transition-state theory on ωB97M-V//r2SCAN+rVV10 run on amorphous HfO2 surface with an OH density of 6.7 nm⁻², reaction Hf(NMe2)4 → HfC8H24N4(H)* (in which the surface's O-H bond parts, with what it took from the surface in brackets; Hf(NMe2)4 = tetrakis(dimethylamido)hafnium) at a full inhibitor layer of hexamethyldisilazane (bound by SiMe3(NHSiMe3) + H* → SiC3H9* + SiC3H11N; 2.5 per nm²), 1.19 nm² supercell, gas pressure 10 Pa (remark: not checked against measurements; one patch of a glass that a learned potential made; with estimated vibrations) finished: E_a(from adsorbed state, 250 °C) in the Arrhenius rate law = 0.34 eV, log k (base 10, k in s⁻¹) for the surface reaction from the adsorbed state at 250 °C = 7.6, log10 of the forward rate per site in s⁻¹ at 250 °C, ignoring the reverse reaction = -0.6
transition-state theory on r2SCAN+rVV10 run on clean W(110), reaction Ru(EtCp)(dmpd) → Ru(dmpd)* + EtCp* (Ru(EtCp)(dmpd) = (2,4-dimethylpentadienyl)(ethylcyclopentadienyl)ruthenium), 1.13 nm² supercell, gas pressure 10 Pa (remark: this method missed its lab check on sticking probabilities; a higher saddle may lie on the way; crowded by its periodic images; the adsorbed molecule has a nearly broken bond; the saddle may be that of another motion) finished: E_a(from adsorbed state, 250 °C) in the Arrhenius rate law = 1.17 eV, log10(ν / s⁻¹) of the reaction out of the adsorbed state at 250 °C = 14.5, log k (base 10, k in s⁻¹) for the surface reaction from the adsorbed state at 250 °C = 3.3
transition-state theory on r2SCAN+rVV10 run on amorphous Al2O3 surface with an OH density of 7.2 nm⁻², reaction C2F3O2* + H2 → CF3COOH + H* at a full inhibitor layer of CF3COOH (bound by CF3COOH + OH* → C2O2F3* + H2O; 3.6 per nm²), 1.11 nm² supercell, gas pressure 10 Pa (remark: this method missed its lab check on layers' densities and losses; one patch of a glass that a learned potential made; the slab has a lower form) finished: E_a(from adsorbed state, 250 °C) in the Arrhenius rate law = 1.94 eV, log10(ν / s⁻¹) of the reaction out of the adsorbed state at 250 °C = 11.3, log k (base 10, k in s⁻¹) for the surface reaction from the adsorbed state at 250 °C = -7.4, log k_b (base 10, backward reaction, s⁻¹) at 250 °C = 7.3, Arrhenius activation energy of the gaseous product's desorption step, 250 °C = 0.86 eV, log10 of the pre-exponential factor for product desorption in s⁻¹ at 250 °C = 17.1
transition-state theory on rev-vdW-DF2//r2SCAN+rVV10 run on amorphous Si3N4 film surface with NH2 and NH site densities of 4.3 and 4.3 nm⁻², respectively, reaction N-H* + HfCp(NMe2)3 → N-Hf(C5H5)(NMe2)2* + HNMe2 (HfCp(NMe2)3 = (cyclopentadienyl)tris(dimethylamido)hafnium) at a full inhibitor layer of hexafluoroacetylacetone (enol) (bound by Hhfac + NH2* → C5HO2F6* + NH3; 1.7 per nm²), less one molecule per cell,, 1.16 nm² supercell, gas pressure 10 Pa (remark: not checked against measurements; its edge-sharing tetrahedra may be unusually reactive; one patch of a glass that a learned potential made; the slab has a lower form; with estimated vibrations) finished: E_a(from adsorbed state, 250 °C) in the Arrhenius rate law = 0.63 eV, log k (base 10, k in s⁻¹) for the surface reaction from the adsorbed state at 250 °C = 5.1, log k_b (base 10, backward reaction, s⁻¹) at 250 °C = 10.0, log10 of the reactive sticking coefficient at 250 °C = -5.8
transition-state theory on rev-vdW-DF2//r2SCAN+rVV10 run on hydroxylated w-ZnO(0001) with 5.6 bridging OH nm⁻², reaction O-H* + RuO4 → O-RuO3(OH)*, 1.08 nm² supercell, gas pressure 10 Pa (remark: this method missed its lab check on sticking probabilities; a higher saddle may lie on the way; includes a rearrangement of the surface; the path was followed in a higher electronic state; the polar slab has an unscreened field) finished: E_a(from adsorbed state, 250 °C) in the Arrhenius rate law = 0.28 eV, log k (base 10, k in s⁻¹) for the surface reaction from the adsorbed state at 250 °C = 10.0, log10 of the forward rate per site in s⁻¹ at 250 °C, ignoring the reverse reaction = 4.2
transition-state theory on r2SCAN+rVV10 run on amorphous SiO2 surface with an OH density of 4.1 nm⁻², reaction [C4H9O3P]H* + MoF6 → [C4H9O3P]MoF5* + HF at a full inhibitor layer of butylphosphonic acid (bound by BuPO3H2 + OH* → PC4H10O3* + H2O; 3.4 per nm²), less one molecule per cell,, 1.45 nm² supercell, gas pressure 10 Pa (remark: not checked against measurements; a higher saddle may lie on the way; from a constrained structure, not a true saddle; one patch of a glass that a learned potential made; the products lie above the transition state; the slab has a lower form; the top may be a constrained point on the way into the layer; with estimated vibrations) finished: E_a(from adsorbed state, 400 °C) in the Arrhenius rate law = 0.91 eV, log10(ν / s⁻¹) of the reaction out of the adsorbed state at 400 °C = 13.2, log k (base 10, k in s⁻¹) for the surface reaction from the adsorbed state at 400 °C = 6.4, log10 of the reactive sticking coefficient at 400 °C = -4.1
transition-state theory on rev-vdW-DF2//r2SCAN+rVV10 run on amorphous WO3 with 4.1 OH per nm² (a model of tungsten's native oxide), reaction [C4H9S]* + MoCl5 → Cl* + [C4H9S]MoCl4 at a full inhibitor layer of butanethiol (bound by BuSH + OH* → C4H9S* + H2O; 4.1 per nm²), 1.46 nm² cell, gas at 10 Pa (remark: not checked against measurements; a lower path may exist; an unconfirmed saddle; one patch of a glass that a learned potential made; with estimated vibrations) finished: E_a(from adsorbed state, 400 °C) in the Arrhenius rate law = 1.01 eV, log k (base 10, k in s⁻¹) for the surface reaction from the adsorbed state at 400 °C = 4.9, log10 of the reactive sticking coefficient at 400 °C = -8.6
transition-state theory on r2SCAN+rVV10 run on bare TiN(100), reaction MoCl5 → MoCl4* + Cl* at a full inhibitor layer of butylphosphonic acid (bound by BuPO3H2 → PC4H10O3* + ½ H2; 5.6 per nm²), 1.78 nm² cell, gas at 10 Pa (remark: not checked against measurements; a surface atom is drawn up, over an unknown barrier; from a constrained structure, not a true saddle; the adsorbed precursor is ionized, so this holds only at about one per cell; with estimated vibrations) finished: E_a(from adsorbed state, 400 °C) in the Arrhenius rate law = 5.55 eV, log10(ν / s⁻¹) of the reaction out of the adsorbed state at 400 °C = 10.8, log k (base 10, k in s⁻¹) for the surface reaction from the adsorbed state at 400 °C = -30.8
transition-state theory on optB88-vdW//r2SCAN+rVV10 run on bare C54 TiSi2(001) surface, reaction Hf(OiPr)4 → C12H27HfO4* + H* (by C-H scission; Hf(OiPr)4 = tetraisopropoxohafnium), 1.57 nm² supercell, gas pressure 10 Pa (remark: r2SCAN+rVV10 missed its lab check on sticking probabilities; includes a rearrangement of the surface; the slab has a lower form; with estimated vibrations) finished: E_a(from adsorbed state, 250 °C) in the Arrhenius rate law = 0.96 eV, log k (base 10, k in s⁻¹) for the surface reaction from the adsorbed state at 250 °C = 2.8
transition-state theory on rev-vdW-DF2//r2SCAN+rVV10 run on amorphous Ta2O5 surface with an OH density of 4.7 nm⁻², reaction O-H* + MoOF4 → O-MoOF3* + HF, 1.27 nm² supercell, gas pressure 10 Pa (remark: this method missed its lab check on sticking probabilities; a lower path may exist; a proton moves first, over the path's highest saddle; includes a surface proton's move; one patch of a glass that a learned potential made; the slab has a lower form; with estimated vibrations) finished: E_a(from adsorbed state, 250 °C) in the Arrhenius rate law = 0.47 eV, log k (base 10, k in s⁻¹) for the surface reaction from the adsorbed state at 250 °C = 7.7
transition-state theory on r2SCAN+rVV10 run on clean Mo(110), reaction Mo(C6H6)2 → C12H11Mo* + H* (by C-H scission) at a full inhibitor layer of aniline (bound by aniline → C6H6N* + ½ H2; 2.6 per nm²), 1.54 nm² supercell, gas pressure 10 Pa (remark: not checked against measurements; an unconfirmed saddle; the inhibitors move aside, over an unknown barrier; with estimated vibrations) finished: E_a(from adsorbed state, 250 °C) in the Arrhenius rate law = 1.79 eV, log10(ν / s⁻¹) of the reaction out of the adsorbed state at 250 °C = 11.8, log k (base 10, k in s⁻¹) for the surface reaction from the adsorbed state at 250 °C = -5.5, log k_b (base 10, backward reaction, s⁻¹) at 250 °C = 10.2
transition-state theory on optB88-vdW//r2SCAN+rVV10 run on clean Ru(0001), reaction BuPO3H2 → O2P(OH)Bu* + H* (by O-H scission; BuPO3H2 = butylphosphonic acid), 1.01 nm² supercell, gas pressure 10 Pa (remark: r2SCAN+rVV10 missed its lab check on sticking probabilities) finished: E_a(from adsorbed state, 250 °C) in the Arrhenius rate law = 0.20 eV, log k (base 10, k in s⁻¹) for the surface reaction from the adsorbed state at 250 °C = 10.6, log k_b (base 10, backward reaction, s⁻¹) at 250 °C = 1.2, log10 of the reactive sticking coefficient at 250 °C = 0.0